Calculations on a neutral Zn-on-Cd antisite (site 3 of 3) in Cd3Zn3S5Se in P3m1 (36-atom cell) with PBEsol yield a calculated widest gap near the Fermi level of 0.546 eV and a calculated gap between filled and empty levels of 0.546 eV.